According to r²SCAN, ScY₃La₄O₁₂ (space group P1̄) (remark: doubtful: it includes the strain energy of another functional's geometry) has a mixing energy relative to LaScO₃ and LaYO₃ in the Pnma structure of 10.82 meV atom⁻¹.